WC run on Cs2CuAlI6 (space group Fm-3m) (remark: doubtful) finished: DOS within ~0.2 eV of EF = 0.122 states/eV per atom
PBE+SOC run on ordered CoGa0.5Al0.5 (space group P4/mmm), (110) biaxial strain, ε∥ = +2%, ε⊥ = 0 finished: DOS within ~0.2 eV of EF = 0.575 states/eV per atom, mean Fermi velocity ⟨vF⟩ = 2.422 10⁵ m/s
GGA-PBEsol run on Cu1 I2, 2D sheet finished: DOS within ~0.2 eV of EF = 1.294 states/eV per atom
PBEsol+D3(BJ) run on Ag1 Au1 Se1 (space group Pmmm), at a pressure of 15 GPa finished: DOS within ~0.2 eV of EF = 0.270 states/eV per atom
r2SCAN meta-GGA run on Se2 Ta1, 2D sheet finished: DOS within ~0.2 eV of EF = 0.567 states/eV per atom
GGA-PBEsol run on MoIr (space group P-6m2) finished: DOS within ~0.2 eV of EF = 0.761 states/eV per atom, mean Fermi velocity ⟨vF⟩ = 5.892 10⁵ m/s
GGA-PBEsol run on MgCu2-type LuAl2 finished: DOS within ~0.2 eV of EF = 0.595 states/eV per atom
DFT-LDA run on SnPbSTe (space group R3m), on the lattice of HgPbSTe finished: DOS within ~0.2 eV of EF = 0.238 states/eV per atom, mean Fermi velocity ⟨vF⟩ = 3.348 10⁵ m/s
optB88-vdW run on FeCoSi4 (space group R-3m), at 10 GPa finished: DOS within ~0.2 eV of EF = 0.567 states/eV per atom
GGA-PBEsol run on rock-salt GaAs (space group Fm-3m) finished: DOS within ~0.2 eV of EF = 0.543 states/eV per atom, mean Fermi velocity ⟨vF⟩ = 9.713 10⁵ m/s, relative energy vs. the sphalerite-type polymorph = 267.6 meV/atom
GFN1-xTB (tight binding) run on NbSSe, sheet, -3% biaxial strain in its plane finished: DOS within ~0.2 eV of EF = 1.504 states/eV per atom, strain energy = 12.15 meV/atom, mean in-plane stress (σxx + σyy)/2 (negative in compression) = -2.188 N/m
GGA-PBEsol run on ordered Sc2OsIn0.5Al0.5 (space group Pmmm) finished: DOS within ~0.2 eV of EF = 0.333 states/eV per atom
DFT-LDA run on ZnSnSe2 (space group Imma) finished: DOS within ~0.2 eV of EF = 0.281 states/eV per atom
optB88-vdW run on Pt1 Ta1 Te4 (space group P2/m) finished: DOS within ~0.2 eV of EF = 0.618 states/eV per atom
GGA-PBE run on S3 Se1 Ta1 W1 (space group P3m1) finished: DOS within ~0.2 eV of EF = 0.425 states/eV per atom
RPBE run on Cu3Ga (space group Pmmm) finished: DOS within ~0.2 eV of EF = 0.298 states/eV per atom, mean Fermi velocity ⟨vF⟩ = 9.902 10⁵ m/s